Calculated properties

At the r2SCAN+rVV10 level, a hexagonal Zr (101̄0)/trigonal Se (101̄0) junction shows a shortest nearest-neighbor distance across the interface of 2.47 Å and an interfacial dipole of -1.44 eV.
At the r2SCAN+rVV10 level, I4/m Ti5Te4(100) on Pmc21 AlInN2(010) [wurtzite (10-10)] shows a shortest nearest-neighbor distance across the interface of 1.92 Å and an interfacial dipole of -0.32 eV.
According to r2SCAN+rVV10, a tetragonal HfSiS (001)/tetragonal NiF₂ (100) junction has a shortest nearest-neighbor distance across the interface of 2.89 Å and an interfacial dipole of -0.51 eV.
At the r2SCAN+rVV10 level, Fm-3m Yb(110) on F-43m SiGe(110) shows a shortest nearest-neighbor distance across the interface of 2.86 Å and an interfacial dipole of -1.81 eV.
At the r2SCAN+rVV10 level, a tetragonal MoO₂ (100)/orthorhombic PtF₄ (100) junction shows a shortest nearest-neighbor distance across the interface of 1.99 Å and an interfacial dipole of -3.49 eV.
At the r2SCAN+rVV10 level, a hexagonal Tm (101̄1)/tetragonal SnO₂ (110) junction shows a shortest nearest-neighbor distance across the interface of 2.09 Å and an interfacial dipole of -2.20 eV.
At the r2SCAN+rVV10 level, an orthorhombic CaTi₂O₄ (001)/enargite-type Cu₃PSe₄ (110) junction shows a shortest nearest-neighbor distance across the interface of 2.91 Å and an interfacial dipole of -2.46 eV.
According to r2SCAN+rVV10, a cubic TaC (100)/tetragonal ScVO₄ (110) junction has a shortest nearest-neighbor distance across the interface of 2.03 Å and an interfacial dipole of -1.49 eV.
According to r2SCAN+rVV10, P63/mmc Nb2GaC(0001) on P3221 SiO2(10-10) has a shortest nearest-neighbor distance across the interface of 2.23 Å.
At the r2SCAN+rVV10 level, an α-V₃S (110)/chalcopyrite AgInTe₂ (001) junction shows a shortest nearest-neighbor distance across the interface of 2.62 Å and an interfacial dipole of -1.13 eV.
According to r2SCAN+rVV10, a monoclinic Pd₅B₂ (201)/paraelectric BaAl₂O₄ (0001) junction has a shortest nearest-neighbor distance across the interface of 2.20 Å and an interfacial dipole of 0.61 eV.
According to r2SCAN+rVV10, a cubic ScPd₃ (111)/trigonal Ge₂Sb₂Te₅ (0001) junction has a shortest nearest-neighbor distance across the interface of 2.56 Å and an interfacial dipole of 0.25 eV.
At the r2SCAN+rVV10 level, a fcc Pt (111)/monoclinic ScAl₃N₄ (010) [wurtzite (11-20)] junction shows a shortest nearest-neighbor distance across the interface of 2.02 Å and an interfacial dipole of 1.80 eV.
According to r2SCAN+rVV10, a rhombohedral Bi (011̄2)/α-SnWO₄ (110) junction has a shortest nearest-neighbor distance across the interface of 3.17 Å and an interfacial dipole of -0.88 eV.
According to r2SCAN+rVV10, a hexagonal Ti₂AlC (0001)/cubic RbCl (110) junction has a shortest nearest-neighbor distance across the interface of 2.52 Å and an interfacial dipole of 3.53 eV.
At the r2SCAN+rVV10 level, a tetragonal TaO₂ (100)/rhombohedral CuRhO₂ (112̄0) junction shows a shortest nearest-neighbor distance across the interface of 1.81 Å and an interfacial dipole of 0.16 eV.